Simulation summary

r2SCAN run on YRhGe2 [Cmcm] finished: computed VBM–CBM gap = 0.00 eV
DD-RSH-CAM with spin-orbit coupling run on Ag2Al2Te3Se [C2] finished: computed VBM–CBM gap = 2.31 eV
DD-RSH-CAM with spin-orbit coupling run on GeSc₂Se₄ [R3̄m, No. 166] finished: computed VBM–CBM gap = 1.72 eV
HSE06 run on NbNi₂Te₃ [P2₁/m, No. 11] finished: computed VBM–CBM gap = 0.00 eV
r2SCAN run on CoNi₂ [P3̄m1, No. 164] finished: computed VBM–CBM gap = 0.00 eV
HSE06 run on monoclinic O₄Pr₂SiTe (remark: 4f levels left out) finished: computed VBM–CBM gap = 2.52 eV
DD-r2SCANH with spin-orbit coupling run on Cd₂Cs₂O₃ [P2₁/m, No. 11] finished: computed VBM–CBM gap = 3.23 eV
HSE06 run on MnO₃Zn [R3̄, No. 148] finished: computed VBM–CBM gap = 3.37 eV
HSE06 run on Pd₄Se [P4̄2₁c, No. 114] finished: computed VBM–CBM gap = 0.00 eV [experimental value: band gap 0 eV (a metal, no gap)]
GW (G₀W₀@r2SCAN) run on FHInN [P2₁, No. 4], start: r²SCAN finished: computed VBM–CBM gap = 3.55 eV
HSE06 run on GdGe₁₅RhRu₁₅ [R3, No. 146] finished: computed VBM–CBM gap = 0.22 eV
r2SCAN run on Ba13Nb14O42 [P-1] finished: computed VBM–CBM gap = 0.00 eV